Calculated properties

single He atom interacting with a perfect free-standing monolayer of 1H-TaS2 | rev-vdW-DF2 (remark: r2SCAN+rVV10 missed its lab check on the few such cases measured) | transition-state energy ETS for crossing the membrane, relative to the free gas 3.23 eV | adsorption energy E_ads in the physisorbed state (negative when bound) -0.019 eV | relative energy ΔE at the minimum within the pore (free-gas reference) 2.42 eV | penetration barrier relative to the physisorption minimum 3.25 eV | height of the highest peak of the crossing energy profile above the well within the opening 0.81 eV
one Xe atom on free-standing monolayer h-BN with a four-atom hole (one N and its three neighbours) whose 6 rim atoms are replaced by O | r²SCAN+rVV10 (remark: r2SCAN+rVV10 missed its lab check on the few such cases measured) | transition-state energy ETS for crossing the membrane, relative to the free gas 3.20 eV | adsorption energy E_ads in the physisorbed state (negative when bound) -0.187 eV | penetration barrier relative to the physisorption minimum 3.39 eV
single HCl molecule on suspended graphene with one H-terminated nanopore (ten atoms of two adjacent rings missing, one H on each of 8 rim atoms) | r²SCAN+rVV10 (remark: r2SCAN+rVV10 missed its lab check on the few such cases measured) | transition-state energy ETS for crossing the membrane, relative to the free gas 0.189 eV | adsorption energy E_ads in the physisorbed state (negative when bound) -0.261 eV | penetration barrier relative to the physisorption minimum 0.45 eV
single He atom interacting with a perfect free-standing monolayer of 1H-WS2 | RPBE-D3(0) on r²SCAN+rVV10 geometries (remark: r2SCAN+rVV10 missed its lab check on the few such cases measured; partly strain, at r2SCAN+rVV10's lattice constant) | transition-state energy ETS for crossing the membrane, relative to the free gas 6.01 eV | penetration barrier relative to the physisorption minimum 6.05 eV | height of the highest peak of the crossing energy profile above the well within the opening 0.078 eV
atomic neon (one atom) on a freestanding monolayer h-BN nanosheet with a single N-site vacancy, the relaxed defect's two sides differ, and one is called the upper | HSE06-D3(BJ) on r²SCAN+rVV10 geometries (remark: r2SCAN+rVV10 missed its lab check on the few such cases measured; partly strain, at r2SCAN+rVV10's lattice constant) | transition-state energy ETS for crossing the membrane, relative to the free gas 6.22 eV | barrier to pass through the sheet from its physisorption well on the upper side 6.25 eV
atomic argon (one atom) on a freestanding monolayer h-BN nanosheet with a single N-site vacancy, the relaxed defect's two sides differ, and one is called the upper | RPBE-D3(0) on r²SCAN+rVV10 geometries (remark: r2SCAN+rVV10 missed its lab check on the few such cases measured; partly strain, at r2SCAN+rVV10's lattice constant) | transition-state energy ETS for crossing the membrane, relative to the free gas 9.01 eV | barrier to pass through the sheet from its physisorption well on the upper side 9.09 eV
atomic neon (one atom) on freestanding 1L 1H-WS2 with one vacancy in the top S sublayer | RPBE-D3(0) on r²SCAN+rVV10 geometries (remark: r2SCAN+rVV10 missed its lab check on the few such cases measured; partly strain, at r2SCAN+rVV10's lattice constant) | transition-state energy ETS for crossing the membrane, relative to the free gas 9.63 eV | barrier to pass through the sheet from its physisorption well on the upper side 9.70 eV
one CH4 molecule on free-standing monolayer h-BN with a triangular nine-atom hole (six B and three N) whose 9 rim atoms each carry one H | RPBE-D3(0) on r²SCAN+rVV10 geometries (remark: r2SCAN+rVV10 missed its lab check on the few such cases measured; partly strain, at r2SCAN+rVV10's lattice constant) | transition-state energy ETS for crossing the membrane, relative to the free gas 0.003 eV | penetration barrier relative to the physisorption minimum 0.219 eV
single Kr atom interacting with a perfect free-standing graphene monolayer | r²SCAN+rVV10 (remark: r2SCAN+rVV10 missed its lab check on the few such cases measured; bonds of the sheet break open) | transition-state energy ETS for crossing the membrane, relative to the free gas 19.45 eV | penetration barrier relative to the physisorption minimum 19.57 eV
one He atom on free-standing graphene with a ten-atom hole (two fused rings) whose 8 rim atoms each carry one H | HSE06-D3(BJ) on r²SCAN+rVV10 geometries (remark: r2SCAN+rVV10 missed its lab check on the few such cases measured; partly strain, at r2SCAN+rVV10's lattice constant) | transition-state energy ETS for crossing the membrane, relative to the free gas 0.058 eV | penetration barrier relative to the physisorption minimum 0.082 eV
one H2 molecule on free-standing monolayer 1H-WSe2 with two Se vacancies, one in each face and as close as they can be | HSE06-D3(BJ) on r²SCAN+rVV10 geometries (remark: r2SCAN+rVV10 missed its lab check on the few such cases measured; one such state, which may not be the lowest) | energy relative to the free gas (dissociated and chemisorbed) -0.75 eV
one Ne atom on free-standing graphene with a 21.8° tilt boundary of pentagons and heptagons | r²SCAN+rVV10 (remark: r2SCAN+rVV10 missed its lab check on the few such cases measured) | transition-state energy ETS for crossing the membrane, relative to the free gas 12.87 eV | adsorption energy E_ads in the physisorbed state (negative when bound) -0.062 eV | penetration barrier relative to the physisorption minimum 12.93 eV
one O2 molecule on free-standing pristine hexagonal bilayer SiO2 | RPBE-D3(0) on r²SCAN+rVV10 geometries (remark: r2SCAN+rVV10 missed its lab check on the few such cases measured; partly strain, at r2SCAN+rVV10's lattice constant) | transition-state energy ETS for crossing the membrane, relative to the free gas 0.617 eV | penetration barrier relative to the physisorption minimum 0.72 eV | height of the highest peak of the crossing energy profile above the well within the opening 0.55 eV
one Ne atom on free-standing monolayer 1H-MoS2 with one Mo vacancy | rev-vdW-DF2 on r²SCAN+rVV10 geometries (remark: r2SCAN+rVV10 missed its lab check on the few such cases measured; partly strain, at r2SCAN+rVV10's lattice constant) | transition-state energy ETS for crossing the membrane, relative to the free gas 2.39 eV | penetration barrier relative to the physisorption minimum 2.43 eV | height of the highest peak of the crossing energy profile above the well within the opening 0.62 eV
one Kr atom on free-standing monolayer h-BN with a four-atom hole (one N and its three neighbours) whose 6 rim atoms are replaced by O | HSE06-D3(BJ) on r²SCAN+rVV10 geometries (remark: r2SCAN+rVV10 missed its lab check on the few such cases measured; partly strain, at r2SCAN+rVV10's lattice constant) | transition-state energy ETS for crossing the membrane, relative to the free gas 2.09 eV | penetration barrier relative to the physisorption minimum 2.24 eV
atomic helium (one atom) on freestanding 1L 1H-MoS2 with one vacancy in the top S sublayer | HSE06-D3(BJ) on r²SCAN+rVV10 geometries (remark: r2SCAN+rVV10 missed its lab check on the few such cases measured; partly strain, at r2SCAN+rVV10's lattice constant) | transition-state energy ETS for crossing the membrane, relative to the free gas 5.13 eV | barrier to pass through the sheet from its physisorption well on the upper side 5.17 eV
atomic helium (one atom) on a freestanding monolayer h-BN nanosheet with a single B-site vacancy | rev-vdW-DF2 on r²SCAN+rVV10 geometries (remark: r2SCAN+rVV10 missed its lab check on the few such cases measured; partly strain, at r2SCAN+rVV10's lattice constant) | transition-state energy ETS for crossing the membrane, relative to the free gas 1.95 eV | penetration barrier relative to the physisorption minimum 1.98 eV
one O2 molecule on free-standing monolayer 1H-MoS2 with one S vacancy in the upper face | r²SCAN+rVV10 (remark: r2SCAN+rVV10 missed its lab check on the few such cases measured; bonds of the sheet break open; one such state, which may not be the lowest) | energy relative to the free gas (dissociated and chemisorbed) -3.58 eV
pristine free-standing hexagonal SiO2 bilayer with one Kr atom on it | HSE06-D3(BJ) on r²SCAN+rVV10 geometries (remark: r2SCAN+rVV10 missed its lab check on the few such cases measured; partly strain, at r2SCAN+rVV10's lattice constant) | transition-state energy ETS for crossing the membrane, relative to the free gas 1.86 eV | penetration barrier relative to the physisorption minimum 2.01 eV | height of the highest peak of the crossing energy profile above the well within the opening 1.48 eV
one Ar atom on free-standing graphene with a 21.8° tilt boundary of pentagons and heptagons | r²SCAN+rVV10 (remark: r2SCAN+rVV10 missed its lab check on the few such cases measured; bonds of the sheet break open) | transition-state energy ETS for crossing the membrane, relative to the free gas 15.27 eV | penetration barrier relative to the physisorption minimum 15.38 eV